crystal; symmetry; system; theory; remark; result
BaMnRuP2; I-4m2, #119; (100) surface, 5.8 Å film; PBEsol+DMFT; -; "largest persistent d-electron local moment in the paramagnet 3.152 μ_B; largest instantaneous d-shell moment m_inst 3.362 μ_B"
RbNaHg2Br6; R-3, #148; (11-20) surface, 10.7 Å film; HSE06; -; ionisation energy 7.47 eV
La4GePTe2; P2/m, #10; neutral La-site vacancy (VLa) (next to 1 Ge, 2 P and 3 Te), 32-atom cell; HISS; -; density of states within about 0.4 eV of the Fermi energy 0.146 states/eV per atom
Ti3Pd2PtIn3; P-62m, #189; -; AM05; doubtful: it includes the strain energy of another functional's geometry; ΔE_mix vs. P-62m TiPdIn and P-62m TiPtIn 31.36 meV per atom
SrCu2Al3; Cmcm, #63; Al-site Sn (SnAl) (7-fold site), 1 in 12; PET-MAD-S 1.6 (machine-learned potential); -; substitution energy E_sub 0.31 eV
Ag3Zn3Al; P63/m; (0001) surface, 11.1 Å film; HSE06; doubtful; density of states within about 0.2 eV of the Fermi energy 0.202 states/eV per atom
LaPSe; Pnma, #62; (010) surface, 11.6 Å film; r²SCAN; -; surface energy per unit area 0.95 J m⁻²
Ba2ScSnO6; P4/mmm; -; r²SCAN; -; V/N 14.4 Å3/atom